Calculated properties

DFT (PBEsol) run on Y₅S₆ [C2/m], +1.12% [010]/[001] shear strain finished: calculated band gap = 0.00 eV
DFT-LDA run on TiNbMo₅ [Fmm2] finished: calculated band gap = 0.00 eV
DFT (PBEsol) run on AgAlTiSe₄ [I4̄] finished: calculated band gap = 0.99 eV
HSE06 hybrid DFT run on K₂SnSeTe [P2₁/m] finished: calculated band gap = 1.24 eV
evGW0@r2SCAN run on CdZn₅Se₂Te₄ [P3m1] finished: calculated band gap = 1.51 eV
HSE06 hybrid DFT run on Y₂IrNi₃ [R3̄m] finished: calculated band gap = 0.00 eV
r2SCAN+D3(BJ) run on PtTeSe [P3̄m1] finished: calculated band gap = 0.00 eV
HSE06+D3(BJ) run on WSn₂S₄Se₂ [P3m1], cell parameters taken from WV₂S₄Se₂ (remark: doubtful) finished: calculated band gap = 0.29 eV